At the HSE06+D3 level, a sheet of LiCN4H2O [P-1] (2 layers) shows a theoretical minimum direct band gap of 5.750 eV. At the DFT-LDA level, the (010) surface of CdZn<sub>3</sub>S<sub>3</sub>Se [Cm] (film 3.9 angstroms in thickness) shows a theoretical minimum direct band gap of 2.846 eV. According to r²SCAN+D3(BJ)-ATM, the (11-20) surface of RbScTe<sub>2</sub> [R-3m] (film 4.3 angstroms in thickness) has a theoretical minimum direct band gap of 2.145 eV. According to HSE06 hybrid DFT, MgAg<sub>2</sub>TiS<sub>4</sub> [I-4] has a theoretical minimum direct band gap of 2.827 eV and a directional harmonic mean hole mass ⟨1/m<sub>h</sub>*⟩⁻¹ of 1.095 m₀.